Simulation summary

According to r2SCAN+rVV10, Y2PI2 (P-3m1, trigonal) has a reflectance (λ = 450 nm) of 34 %, a reflectance (λ = 550 nm) of 23 %, a reflectance (λ = 633 nm) of 15 % and a reflectance (λ = 650 nm) of 14 %.